Relaxed structures from a DFT study of these cases:
- a 2-atom Bi cluster on bare rutile TiO2(110)
- a single Bi adatom on bare rutile TiO2(110)
- a 3-atom Bi cluster on bare rutile TiO2(110)
- a 4-atom Bi cluster on bare rutile TiO2(110)
- a 5-atom Bi cluster on bare rutile TiO2(110)
- a 6-atom Bi cluster on bare rutile TiO2(110)

They can include metastable forms and reference structures, such as a clean host or a free molecule. Learned potentials proposed many of the starting structures, and made any amorphous part.

A slab (BiH12O78Ti36, net moment 1 μB), relaxed in r2SCAN+rVV10 with the first 54 atoms held:
127
Lattice="10.9719 0 0 3.3121 10.4601 0 0 0 28.6" pbc="T T F"
H 0.693 0.504 2
H 3.074 2.247 2
H 5.455 3.991 2
H 7.836 5.734 2
H 10.216 7.477 2
H 12.597 9.221 2
H 6.2 1.511 2.433
O 2.484 1.582 2.391
O 4.865 3.325 2.391
H 8.581 3.255 2.433
H 10.962 4.998 2.433
O 7.245 5.068 2.391
H 2.371 6.741 2.433
O 9.626 6.812 2.391
H 4.751 8.485 2.433
O 12.007 8.555 2.391
H 7.132 10.228 2.433
O 3.415 10.298 2.391
O 6.676 0.872 3.001
O 9.057 2.615 3.001
O 11.438 4.358 3.001
O 2.846 6.102 3.001
O 5.227 7.845 3.001
O 7.608 9.588 3.001
Ti 0 0 4.27
Ti 5.486 0 4.27
O 9.032 0.152 4.27
O 4.321 1.591 4.27
Ti 2.381 1.743 4.27
Ti 7.867 1.743 4.27
O 11.413 1.895 4.27
O 6.701 3.335 4.27
Ti 4.761 3.487 4.27
Ti 10.247 3.487 4.27
O 2.821 3.639 4.27
O 9.082 5.078 4.27
Ti 1.656 5.23 4.27
Ti 7.142 5.23 4.27
O 5.202 5.382 4.27
O 11.463 6.822 4.27
Ti 4.037 6.973 4.27
Ti 9.523 6.973 4.27
O 7.583 7.125 4.27
O 2.871 8.565 4.27
Ti 6.417 8.717 4.27
Ti 11.903 8.717 4.27
O 9.964 8.869 4.27
O 5.252 10.308 4.27
O 6.676 0.872 5.538
O 9.057 2.615 5.538
O 11.438 4.358 5.538
O 2.846 6.102 5.538
O 5.227 7.845 5.538
O 7.608 9.588 5.538
O 2.396 1.737 6.306
O 4.783 3.481 6.307
O 7.163 5.215 6.299
O 9.546 6.947 6.267
O 11.939 8.712 6.27
O 3.332 10.451 6.3
Ti 1.202 0.823 7.452
Ti 3.609 2.582 7.455
Ti 6.021 4.334 7.454
Ti 8.401 6.111 7.467
O 7.194 7.671 7.545
Ti 10.743 7.822 7.497
O 9.568 9.422 7.546
Ti 13.096 9.523 7.472
O 8.634 0.695 7.555
Ti 6.72 0.839 7.604
O 4.739 1.036 7.552
O 11.021 2.438 7.563
O 7.119 2.767 7.564
O 2.435 4.18 7.562
O 9.506 4.507 7.577
O 4.819 5.931 7.552
O 11.899 6.247 7.579
Ti 5.252 7.803 7.605
O 3.302 7.998 7.569
O 5.67 9.746 7.552
Ti 9.098 2.598 7.679
Ti 11.465 4.342 7.675
Ti 2.869 6.067 7.678
Ti 7.626 9.575 7.669
O 2.4 1.738 8.848
O 0.023 0.002 8.853
O 4.773 3.482 8.851
O 7.15 5.216 8.851
O 9.531 6.96 8.857
O 11.928 8.717 8.861
O 6.682 0.842 9.527
O 9.068 2.588 9.55
O 5.267 7.84 9.526
O 7.621 9.584 9.527
O 11.459 4.343 9.551
O 2.883 6.091 9.552
Ti 2.404 1.731 10.627
Ti 4.776 3.483 10.63
Ti 7.158 5.212 10.633
Ti 3.33 10.458 10.635
Ti 9.542 6.956 10.651
Ti 11.929 8.706 10.653
Ti 5.57 0.054 10.885
Ti 6.353 8.662 10.887
O 9.082 0.101 10.982
O 4.313 1.607 10.957
Ti 7.915 1.756 11.012
O 11.465 1.841 10.981
O 6.691 3.357 10.966
Ti 10.279 3.479 11.012
O 2.872 3.583 10.979
O 9.069 5.104 10.977
Ti 1.666 5.207 11.012
O 5.25 5.33 10.976
Ti 4.024 6.937 11.011
O 11.454 6.852 10.979
O 7.629 7.082 10.972
O 2.866 8.592 10.973
O 10.004 8.82 10.974
O 5.255 10.332 10.959
O 6.684 0.847 12.06
O 9.079 2.608 12.093
O 11.455 4.348 12.093
O 2.861 6.087 12.094
O 5.262 7.839 12.06
O 7.64 9.557 12.113
Bi 8.306 8.647 13.888

A slab (BiH12O78Ti36, net moment 1 μB), relaxed in r2SCAN+rVV10 with the first 54 atoms held:
127
Lattice="10.9719 0 0 3.3121 10.4601 0 0 0 28.6" pbc="T T F"
H 0.693 0.504 2
H 3.074 2.247 2
H 5.455 3.991 2
H 7.836 5.734 2
H 10.216 7.477 2
H 12.597 9.221 2
H 6.2 1.511 2.433
O 2.484 1.582 2.391
O 4.865 3.325 2.391
H 8.581 3.255 2.433
H 10.962 4.998 2.433
O 7.245 5.068 2.391
H 2.371 6.741 2.433
O 9.626 6.812 2.391
H 4.751 8.485 2.433
O 12.007 8.555 2.391
H 7.132 10.228 2.433
O 3.415 10.298 2.391
O 6.676 0.872 3.001
O 9.057 2.615 3.001
O 11.438 4.358 3.001
O 2.846 6.102 3.001
O 5.227 7.845 3.001
O 7.608 9.588 3.001
Ti 0 0 4.27
Ti 5.486 0 4.27
O 9.032 0.152 4.27
O 4.321 1.591 4.27
Ti 2.381 1.743 4.27
Ti 7.867 1.743 4.27
O 11.413 1.895 4.27
O 6.701 3.335 4.27
Ti 4.761 3.487 4.27
Ti 10.247 3.487 4.27
O 2.821 3.639 4.27
O 9.082 5.078 4.27
Ti 1.656 5.23 4.27
Ti 7.142 5.23 4.27
O 5.202 5.382 4.27
O 11.463 6.822 4.27
Ti 4.037 6.973 4.27
Ti 9.523 6.973 4.27
O 7.583 7.125 4.27
O 2.871 8.565 4.27
Ti 6.417 8.717 4.27
Ti 11.903 8.717 4.27
O 9.964 8.869 4.27
O 5.252 10.308 4.27
O 6.676 0.872 5.538
O 9.057 2.615 5.538
O 11.438 4.358 5.538
O 2.846 6.102 5.538
O 5.227 7.845 5.538
O 7.608 9.588 5.538
O 2.42 1.732 6.301
O 4.781 3.477 6.307
O 7.157 5.2 6.301
O 9.55 6.955 6.299
O 11.931 8.696 6.307
O 3.337 10.44 6.299
Ti 1.265 0.846 7.428
Ti 8.353 6.033 7.429
O 8.65 0.692 7.526
O 11.024 2.44 7.53
Ti 3.661 2.597 7.537
Ti 5.962 4.275 7.537
O 7.192 7.669 7.531
Ti 10.753 7.794 7.465
O 9.575 9.402 7.526
Ti 13.152 9.54 7.466
O 4.745 1.012 7.565
Ti 9.101 2.569 7.632
O 7.137 2.763 7.566
O 2.429 4.186 7.558
O 9.505 4.51 7.566
O 4.809 5.929 7.558
O 11.883 6.255 7.572
O 3.295 8 7.572
Ti 7.643 9.547 7.631
O 5.677 9.742 7.566
Ti 6.719 0.825 7.664
Ti 11.476 4.319 7.683
Ti 2.885 6.059 7.688
Ti 5.269 7.798 7.683
O 2.362 1.747 8.826
O 4.793 3.458 8.847
O 7.158 5.259 8.826
O 9.535 6.975 8.84
O 11.915 8.715 8.844
O 3.319 10.459 8.84
O 6.737 0.801 9.511
O 9.101 2.567 9.516
O 11.464 4.327 9.542
O 2.873 6.077 9.544
O 5.26 7.818 9.542
O 7.651 9.541 9.516
Ti 2.411 1.706 10.618
Ti 7.181 5.199 10.618
Ti 9.534 6.966 10.628
Ti 11.916 8.712 10.636
Ti 3.328 10.456 10.628
O 4.272 1.549 10.808
O 6.769 3.377 10.808
Ti 4.742 3.525 10.848
Ti 7.941 1.767 10.902
O 9.089 5.111 10.939
O 5.231 10.32 10.938
Ti 8.765 10.404 10.903
O 9.059 0.099 10.988
O 11.441 1.83 10.981
Ti 10.297 3.471 11.01
O 2.847 3.564 11.009
Ti 1.666 5.233 11.019
O 5.278 5.344 11.01
O 11.454 6.854 10.965
Ti 4.042 6.974 11.019
O 7.649 7.088 10.981
O 2.855 8.591 10.965
Ti 6.429 8.673 11.01
O 10.018 8.836 10.988
O 6.575 1.022 12.082
O 9.047 2.611 12.053
O 11.45 4.353 12.09
O 2.871 6.081 12.088
O 5.24 7.841 12.09
O 7.626 9.605 12.053
Bi 5.578 2.384 13.482

A slab (BiH12O78Ti36, net moment 1.5 μB), relaxed in r2SCAN+rVV10 with the first 54 atoms held:
127
Lattice="10.9719 0 0 3.3121 10.4601 0 0 0 28.6" pbc="T T F"
H 0.693 0.504 2
H 3.074 2.247 2
H 5.455 3.991 2
H 7.836 5.734 2
H 10.216 7.477 2
H 12.597 9.221 2
H 6.2 1.511 2.433
O 2.484 1.582 2.391
O 4.865 3.325 2.391
H 8.581 3.255 2.433
H 10.962 4.998 2.433
O 7.245 5.068 2.391
H 2.371 6.741 2.433
O 9.626 6.812 2.391
H 4.751 8.485 2.433
O 12.007 8.555 2.391
H 7.132 10.228 2.433
O 3.415 10.298 2.391
O 6.676 0.872 3.001
O 9.057 2.615 3.001
O 11.438 4.358 3.001
O 2.846 6.102 3.001
O 5.227 7.845 3.001
O 7.608 9.588 3.001
Ti 0 0 4.27
Ti 5.486 0 4.27
O 9.032 0.152 4.27
O 4.321 1.591 4.27
Ti 2.381 1.743 4.27
Ti 7.867 1.743 4.27
O 11.413 1.895 4.27
O 6.701 3.335 4.27
Ti 4.761 3.487 4.27
Ti 10.247 3.487 4.27
O 2.821 3.639 4.27
O 9.082 5.078 4.27
Ti 1.656 5.23 4.27
Ti 7.142 5.23 4.27
O 5.202 5.382 4.27
O 11.463 6.822 4.27
Ti 4.037 6.973 4.27
Ti 9.523 6.973 4.27
O 7.583 7.125 4.27
O 2.871 8.565 4.27
Ti 6.417 8.717 4.27
Ti 11.903 8.717 4.27
O 9.964 8.869 4.27
O 5.252 10.308 4.27
O 6.676 0.872 5.538
O 9.057 2.615 5.538
O 11.438 4.358 5.538
O 2.846 6.102 5.538
O 5.227 7.845 5.538
O 7.608 9.588 5.538
O 2.395 1.737 6.31
O 4.777 3.481 6.31
O 7.161 5.219 6.311
O 9.544 6.957 6.31
O 11.927 8.702 6.311
O 3.331 10.449 6.311
O 8.635 0.692 7.546
Ti 1.2 0.872 7.471
Ti 6.704 0.872 7.524
Ti 3.589 2.606 7.468
Ti 5.964 4.359 7.471
Ti 8.356 6.081 7.471
O 7.197 7.674 7.547
Ti 10.73 7.838 7.467
O 9.573 9.412 7.545
Ti 7.606 9.568 7.525
Ti 13.121 9.57 7.471
O 4.74 1.029 7.558
O 11.011 2.435 7.57
O 7.115 2.768 7.558
O 2.429 4.184 7.567
O 9.495 4.507 7.582
O 4.818 5.934 7.571
O 11.883 6.257 7.579
O 3.3 8.006 7.582
O 5.677 9.749 7.558
Ti 9.07 2.603 7.661
Ti 11.454 4.351 7.656
Ti 2.857 6.09 7.656
Ti 5.242 7.835 7.661
O 2.389 1.738 8.851
O 4.776 3.486 8.851
O 7.156 5.224 8.86
O 9.535 6.963 8.851
O 11.921 8.711 8.851
O 3.326 10.454 8.86
O 6.71 0.87 9.525
O 7.609 9.562 9.525
O 9.036 2.575 9.582
O 11.447 4.34 9.563
O 2.87 6.094 9.563
O 5.281 7.859 9.582
Ti 2.39 1.731 10.638
Ti 4.781 3.482 10.638
Ti 7.158 5.219 10.649
Ti 9.534 6.962 10.638
Ti 11.922 8.71 10.638
Ti 3.329 10.449 10.649
Ti 8.813 10.45 10.571
O 4.328 1.592 10.914
O 9.988 8.846 10.918
O 9.062 0.104 11.009
Ti 7.956 1.785 11.014
O 11.453 1.85 10.987
O 6.686 3.349 11.003
Ti 10.3 3.504 11.011
O 2.875 3.577 11.012
O 9.072 5.101 10.982
Ti 1.672 5.22 11.007
O 5.244 5.337 10.987
Ti 4.015 6.937 11.011
O 11.441 6.862 11.008
O 7.63 7.09 11.009
O 2.862 8.589 10.982
Ti 6.361 8.652 11.014
O 5.254 10.334 11.003
O 6.623 0.813 12.131
O 9.07 2.604 12.12
O 11.457 4.352 12.103
O 2.857 6.089 12.103
O 5.244 7.837 12.12
O 7.689 9.629 12.131
Bi 5.476 0.023 13.671

A slab (BiH12O78Ti36, net moment 1 μB), relaxed in PBEsol with the first 54 atoms held:
127
Lattice="10.9719 0 0 3.3121 10.4601 0 0 0 28.6" pbc="T T F"
H 0.693 0.504 2
H 3.074 2.247 2
H 5.455 3.991 2
H 7.836 5.734 2
H 10.216 7.477 2
H 12.597 9.221 2
H 6.2 1.511 2.433
O 2.484 1.582 2.391
O 4.865 3.325 2.391
H 8.581 3.255 2.433
H 10.962 4.998 2.433
O 7.245 5.068 2.391
H 2.371 6.741 2.433
O 9.626 6.812 2.391
H 4.751 8.485 2.433
O 12.007 8.555 2.391
H 7.132 10.228 2.433
O 3.415 10.298 2.391
O 6.676 0.872 3.001
O 9.057 2.615 3.001
O 11.438 4.358 3.001
O 2.846 6.102 3.001
O 5.227 7.845 3.001
O 7.608 9.588 3.001
Ti 0 0 4.27
Ti 5.486 0 4.27
O 9.032 0.152 4.27
O 4.321 1.591 4.27
Ti 2.381 1.743 4.27
Ti 7.867 1.743 4.27
O 11.413 1.895 4.27
O 6.701 3.335 4.27
Ti 4.761 3.487 4.27
Ti 10.247 3.487 4.27
O 2.821 3.639 4.27
O 9.082 5.078 4.27
Ti 1.656 5.23 4.27
Ti 7.142 5.23 4.27
O 5.202 5.382 4.27
O 11.463 6.822 4.27
Ti 4.037 6.973 4.27
Ti 9.523 6.973 4.27
O 7.583 7.125 4.27
O 2.871 8.565 4.27
Ti 6.417 8.717 4.27
Ti 11.903 8.717 4.27
O 9.964 8.869 4.27
O 5.252 10.308 4.27
O 6.676 0.872 5.538
O 9.057 2.615 5.538
O 11.438 4.358 5.538
O 2.846 6.102 5.538
O 5.227 7.845 5.538
O 7.608 9.588 5.538
O 2.423 1.732 6.303
O 4.781 3.478 6.309
O 7.157 5.199 6.304
O 9.55 6.955 6.302
O 11.931 8.696 6.311
O 3.338 10.441 6.302
Ti 1.283 0.828 7.429
Ti 8.367 6.013 7.43
O 8.649 0.694 7.528
O 11.024 2.442 7.532
Ti 3.679 2.579 7.538
Ti 5.977 4.255 7.538
O 7.191 7.67 7.533
Ti 10.769 7.774 7.466
O 9.574 9.404 7.528
Ti 13.168 9.522 7.467
O 4.746 1.009 7.563
Ti 9.111 2.554 7.632
O 7.139 2.761 7.563
O 2.428 4.187 7.558
O 9.508 4.508 7.565
O 4.808 5.931 7.558
O 11.885 6.253 7.572
O 3.297 7.998 7.572
Ti 7.655 9.533 7.632
O 5.678 9.739 7.566
Ti 6.73 0.809 7.668
Ti 11.487 4.304 7.684
Ti 2.897 6.043 7.689
Ti 5.28 7.784 7.684
O 2.366 1.747 8.83
O 7.157 5.256 8.83
O 9.536 6.975 8.841
O 11.916 8.715 8.845
O 3.32 10.458 8.841
O 4.796 3.456 8.85
O 6.737 0.8 9.513
O 9.097 2.568 9.516
O 11.467 4.325 9.543
O 2.875 6.074 9.545
O 5.261 7.814 9.543
O 7.651 9.545 9.517
Ti 2.411 1.705 10.621
Ti 7.182 5.199 10.622
Ti 9.534 6.966 10.628
Ti 11.915 8.714 10.636
Ti 3.328 10.457 10.628
O 4.274 1.552 10.825
O 6.767 3.377 10.824
Ti 4.739 3.53 10.837
Ti 7.947 1.769 10.903
O 9.089 5.111 10.946
O 5.231 10.321 10.945
Ti 8.764 10.401 10.903
O 9.06 0.099 10.993
O 11.44 1.829 10.985
Ti 10.3 3.473 11.007
O 2.852 3.565 11.023
Ti 1.665 5.239 11.018
O 5.277 5.34 11.023
O 11.454 6.856 10.971
Ti 4.041 6.979 11.017
O 7.651 7.089 10.985
O 2.854 8.593 10.97
Ti 6.429 8.673 11.007
O 10.019 8.835 10.993
O 6.579 1.018 12.079
O 9.054 2.611 12.052
O 11.451 4.355 12.087
O 2.868 6.087 12.085
O 5.24 7.841 12.086
O 7.626 9.6 12.051
Bi 5.579 2.384 13.453

A slab (BiH12O78Ti36, net moment 1 μB), relaxed in rev-vdW-DF2 with the first 54 atoms held:
127
Lattice="10.9719 0 0 3.3121 10.4601 0 0 0 28.6" pbc="T T F"
H 0.693 0.504 2
H 3.074 2.247 2
H 5.455 3.991 2
H 7.836 5.734 2
H 10.216 7.477 2
H 12.597 9.221 2
H 6.2 1.511 2.433
O 2.484 1.582 2.391
O 4.865 3.325 2.391
H 8.581 3.255 2.433
H 10.962 4.998 2.433
O 7.245 5.068 2.391
H 2.371 6.741 2.433
O 9.626 6.812 2.391
H 4.751 8.485 2.433
O 12.007 8.555 2.391
H 7.132 10.228 2.433
O 3.415 10.298 2.391
O 6.676 0.872 3.001
O 9.057 2.615 3.001
O 11.438 4.358 3.001
O 2.846 6.102 3.001
O 5.227 7.845 3.001
O 7.608 9.588 3.001
Ti 0 0 4.27
Ti 5.486 0 4.27
O 9.032 0.152 4.27
O 4.321 1.591 4.27
Ti 2.381 1.743 4.27
Ti 7.867 1.743 4.27
O 11.413 1.895 4.27
O 6.701 3.335 4.27
Ti 4.761 3.487 4.27
Ti 10.247 3.487 4.27
O 2.821 3.639 4.27
O 9.082 5.078 4.27
Ti 1.656 5.23 4.27
Ti 7.142 5.23 4.27
O 5.202 5.382 4.27
O 11.463 6.822 4.27
Ti 4.037 6.973 4.27
Ti 9.523 6.973 4.27
O 7.583 7.125 4.27
O 2.871 8.565 4.27
Ti 6.417 8.717 4.27
Ti 11.903 8.717 4.27
O 9.964 8.869 4.27
O 5.252 10.308 4.27
O 6.676 0.872 5.538
O 9.057 2.615 5.538
O 11.438 4.358 5.538
O 2.846 6.102 5.538
O 5.227 7.845 5.538
O 7.608 9.588 5.538
O 2.422 1.732 6.319
O 4.779 3.48 6.325
O 7.157 5.199 6.32
O 9.551 6.954 6.317
O 11.931 8.695 6.326
O 3.338 10.439 6.317
Ti 1.253 0.867 7.451
Ti 8.338 6.053 7.452
Ti 10.739 7.814 7.489
Ti 13.139 9.561 7.49
O 8.65 0.691 7.551
O 4.744 1.011 7.59
O 11.025 2.44 7.555
Ti 3.649 2.619 7.562
O 7.138 2.764 7.59
O 2.429 4.186 7.584
Ti 5.947 4.295 7.561
O 9.506 4.51 7.595
O 4.81 5.929 7.584
O 11.884 6.254 7.602
O 7.192 7.668 7.556
O 3.296 8 7.602
O 9.575 9.403 7.551
O 5.676 9.741 7.595
Ti 6.707 0.84 7.698
Ti 9.09 2.585 7.666
Ti 11.465 4.334 7.721
Ti 2.874 6.074 7.726
Ti 5.258 7.813 7.72
Ti 7.631 9.562 7.666
O 0.007 0 8.88
O 2.364 1.746 8.867
O 4.791 3.461 8.888
O 7.158 5.257 8.867
O 9.534 6.976 8.88
O 11.914 8.716 8.884
O 6.735 0.803 9.552
O 9.1 2.567 9.559
O 11.466 4.325 9.588
O 2.875 6.074 9.591
O 5.261 7.815 9.588
O 7.651 9.542 9.559
Ti 2.413 1.703 10.665
Ti 7.182 5.196 10.665
Ti 9.535 6.964 10.674
Ti 11.918 8.71 10.683
Ti 3.329 10.455 10.674
O 4.278 1.55 10.869
O 6.767 3.372 10.869
Ti 4.742 3.526 10.892
Ti 7.945 1.764 10.958
O 11.441 1.83 11.041
O 9.091 5.107 10.995
O 11.457 6.851 11.023
O 7.649 7.088 11.041
O 2.858 8.588 11.023
O 5.234 10.317 10.995
Ti 8.768 10.401 10.958
O 9.058 0.098 11.051
Ti 10.299 3.469 11.07
O 2.848 3.564 11.076
Ti 1.667 5.232 11.08
O 5.278 5.343 11.077
Ti 4.044 6.973 11.08
Ti 6.431 8.671 11.069
O 10.019 8.836 11.05
O 6.578 1.018 12.149
O 9.045 2.612 12.122
O 7.626 9.608 12.122
O 11.451 4.351 12.162
O 2.871 6.08 12.16
O 5.242 7.84 12.161
Bi 5.576 2.388 13.552

A slab (Bi2H12O78Ti36), relaxed in r2SCAN+rVV10 with the first 54 atoms held:
128
Lattice="10.9719 0 0 3.3121 10.4601 0 0 0 28.6" pbc="T T F"
H 0.693 0.504 2
H 3.074 2.247 2
H 5.455 3.991 2
H 7.836 5.734 2
H 10.216 7.477 2
H 12.597 9.221 2
H 6.2 1.511 2.433
O 2.484 1.582 2.391
O 4.865 3.325 2.391
H 8.581 3.255 2.433
H 10.962 4.998 2.433
O 7.245 5.068 2.391
H 2.371 6.741 2.433
O 9.626 6.812 2.391
H 4.751 8.485 2.433
O 12.007 8.555 2.391
H 7.132 10.228 2.433
O 3.415 10.298 2.391
O 6.676 0.872 3.001
O 9.057 2.615 3.001
O 11.438 4.358 3.001
O 2.846 6.102 3.001
O 5.227 7.845 3.001
O 7.608 9.588 3.001
Ti 0 0 4.27
Ti 5.486 0 4.27
O 9.032 0.152 4.27
O 4.321 1.591 4.27
Ti 2.381 1.743 4.27
Ti 7.867 1.743 4.27
O 11.413 1.895 4.27
O 6.701 3.335 4.27
Ti 4.761 3.487 4.27
Ti 10.247 3.487 4.27
O 2.821 3.639 4.27
O 9.082 5.078 4.27
Ti 1.656 5.23 4.27
Ti 7.142 5.23 4.27
O 5.202 5.382 4.27
O 11.463 6.822 4.27
Ti 4.037 6.973 4.27
Ti 9.523 6.973 4.27
O 7.583 7.125 4.27
O 2.871 8.565 4.27
Ti 6.417 8.717 4.27
Ti 11.903 8.717 4.27
O 9.964 8.869 4.27
O 5.252 10.308 4.27
O 6.676 0.872 5.538
O 9.057 2.615 5.538
O 11.438 4.358 5.538
O 2.846 6.102 5.538
O 5.227 7.845 5.538
O 7.608 9.588 5.538
O 0.037 0 6.304
O 2.387 1.72 6.305
O 4.766 3.479 6.292
O 7.154 5.231 6.298
O 9.534 6.973 6.297
O 11.925 8.722 6.292
Ti 5.944 4.318 7.431
Ti 10.77 7.852 7.431
O 8.624 0.707 7.543
Ti 3.532 2.547 7.484
O 11.008 2.459 7.537
O 7.122 2.774 7.526
O 2.426 4.202 7.543
O 9.495 4.524 7.52
Ti 8.372 6.065 7.459
O 11.88 6.26 7.526
Ti 13.186 9.618 7.484
Ti 1.211 0.861 7.617
Ti 6.68 0.856 7.636
O 4.741 1.019 7.552
Ti 9.069 2.589 7.608
Ti 11.473 4.345 7.608
O 4.805 5.929 7.557
Ti 2.869 6.104 7.636
O 7.188 7.675 7.563
O 3.3 7.999 7.551
O 9.573 9.419 7.556
O 5.679 9.737 7.59
Ti 5.258 7.829 7.678
Ti 7.623 9.564 7.678
O 2.402 1.768 8.836
O 4.814 3.466 8.82
O 7.169 5.216 8.838
O 9.542 6.953 8.838
O 11.921 8.67 8.82
O 14.269 10.457 8.836
O 6.668 0.893 9.526
O 9.045 2.661 9.498
O 11.408 4.391 9.498
O 2.84 6.124 9.525
O 5.239 7.825 9.555
O 7.633 9.58 9.555
Ti 4.769 3.491 10.605
Ti 7.179 5.197 10.623
Ti 9.556 6.938 10.623
Ti 11.91 8.72 10.605
O 11.439 1.873 10.717
O 8.992 0.079 10.813
Ti 2.421 1.705 10.815
Ti 10.282 3.453 10.77
O 2.915 3.664 10.813
Ti 3.35 10.42 10.815
Ti 7.802 1.697 10.918
Ti 1.733 5.287 10.919
O 4.342 1.643 11.013
O 6.734 3.366 10.981
O 9.095 5.073 10.98
O 5.268 5.335 10.958
O 11.435 6.809 10.982
Ti 4.087 6.975 11.01
O 7.642 7.058 10.985
O 2.829 8.569 11.014
Ti 6.463 8.669 11.015
O 10.001 8.801 10.959
O 5.253 10.321 10.99
Ti 8.796 10.423 11.01
O 6.723 0.842 12.068
O 9.195 2.46 12.06
O 11.556 4.189 12.06
O 2.873 6.057 12.068
O 5.248 7.833 12.097
O 7.626 9.574 12.097
Bi 10.146 1.085 13.482
Bi 1.608 2.867 13.482

A slab (Bi2H12O78Ti36), relaxed in r2SCAN+rVV10 with the first 54 atoms held:
128
Lattice="10.9719 0 0 3.3121 10.4601 0 0 0 28.6" pbc="T T F"
H 0.693 0.504 2
H 3.074 2.247 2
H 5.455 3.991 2
H 7.836 5.734 2
H 10.216 7.477 2
H 12.597 9.221 2
H 6.2 1.511 2.433
O 2.484 1.582 2.391
O 4.865 3.325 2.391
H 8.581 3.255 2.433
H 10.962 4.998 2.433
O 7.245 5.068 2.391
H 2.371 6.741 2.433
O 9.626 6.812 2.391
H 4.751 8.485 2.433
O 12.007 8.555 2.391
H 7.132 10.228 2.433
O 3.415 10.298 2.391
O 6.676 0.872 3.001
O 9.057 2.615 3.001
O 11.438 4.358 3.001
O 2.846 6.102 3.001
O 5.227 7.845 3.001
O 7.608 9.588 3.001
Ti 0 0 4.27
Ti 5.486 0 4.27
O 9.032 0.152 4.27
O 4.321 1.591 4.27
Ti 2.381 1.743 4.27
Ti 7.867 1.743 4.27
O 11.413 1.895 4.27
O 6.701 3.335 4.27
Ti 4.761 3.487 4.27
Ti 10.247 3.487 4.27
O 2.821 3.639 4.27
O 9.082 5.078 4.27
Ti 1.656 5.23 4.27
Ti 7.142 5.23 4.27
O 5.202 5.382 4.27
O 11.463 6.822 4.27
Ti 4.037 6.973 4.27
Ti 9.523 6.973 4.27
O 7.583 7.125 4.27
O 2.871 8.565 4.27
Ti 6.417 8.717 4.27
Ti 11.903 8.717 4.27
O 9.964 8.869 4.27
O 5.252 10.308 4.27
O 6.676 0.872 5.538
O 9.057 2.615 5.538
O 11.438 4.358 5.538
O 2.846 6.102 5.538
O 5.227 7.845 5.538
O 7.608 9.588 5.538
O 2.41 1.722 6.3
O 4.8 3.475 6.302
O 7.177 5.213 6.306
O 9.533 6.947 6.302
O 11.928 8.697 6.295
O 3.34 10.439 6.304
Ti 3.655 2.58 7.428
Ti 10.736 7.763 7.431
O 8.643 0.688 7.528
Ti 1.254 0.814 7.461
O 11.026 2.426 7.524
O 2.443 4.181 7.521
Ti 6.061 4.33 7.527
O 4.804 5.926 7.54
O 9.574 9.415 7.539
Ti 13.148 9.509 7.457
O 4.749 1.026 7.564
Ti 9.112 2.544 7.635
O 7.128 2.759 7.568
O 9.515 4.505 7.577
Ti 2.894 6.039 7.64
Ti 8.359 6.012 7.55
O 11.888 6.25 7.556
O 7.19 7.675 7.555
O 3.291 7.994 7.56
O 5.673 9.74 7.566
Ti 6.721 0.823 7.67
Ti 11.48 4.309 7.677
Ti 5.279 7.79 7.674
Ti 7.657 9.541 7.671
O 2.396 1.736 8.837
O 4.763 3.48 8.843
O 7.142 5.226 8.837
O 9.55 6.997 8.829
O 11.921 8.719 8.829
O 3.328 10.45 8.841
O 6.721 0.837 9.538
O 9.106 2.543 9.508
O 11.522 4.281 9.511
O 2.869 6.046 9.527
O 5.235 7.809 9.533
O 7.635 9.572 9.531
Ti 2.406 1.716 10.622
Ti 4.764 3.478 10.631
Ti 9.524 6.961 10.641
Ti 11.924 8.685 10.613
Ti 3.343 10.425 10.63
O 9.122 5.067 10.729
Ti 7.199 5.133 10.842
O 6.673 3.311 10.945
Ti 10.237 3.411 10.904
Ti 1.731 5.246 10.939
O 11.486 6.839 10.905
O 7.65 7.084 10.909
O 2.879 8.576 10.949
O 9.1 0.086 10.988
O 4.312 1.606 10.952
Ti 7.886 1.67 10.994
O 11.47 1.836 10.976
O 2.852 3.571 10.994
O 5.245 5.306 10.969
Ti 4.095 6.964 11.003
Ti 6.461 8.7 10.988
O 10.032 8.812 10.961
O 5.249 10.321 10.955
Ti 8.818 10.438 11.009
O 9.073 2.633 12.034
O 6.703 0.843 12.082
O 11.357 4.43 12.094
O 2.854 6.079 12.064
O 5.276 7.806 12.076
O 7.636 9.555 12.075
Bi 7.793 5.779 13.716
Bi 10.553 5.528 13.887
